Crystal; Symmetry; Theory; Heat of formation [eV/atom]
Sr3Pd2; R-3; r²SCAN+rVV10; -0.51